Formula; Case; Functional; Remark; Anharmonic frequency (Morse estimate) [cm^-1]
OH-terminated α-cristobalite SiO2(101) with 4.9 single Si-OH groups per nm²; band of the O-H stretch of hydrogen-bonded OH bonded to Si (one mode per cell) at the reacting site after the step Hf-O-H* + TiCl4 → Hf-O-TiCl3* + HCl (earlier: HfCl4 binds at O-H and loses Cl as HCl, then H2O replaces the grafted group's Cl with OH, releasing HCl (three times)), simulation cell of 1.6 nm²; r2SCAN+rVV10; "such values missed their lab check in r2SCAN+rVV10; the product may have lower forms; rough for a hydrogen-bonded group"; 3294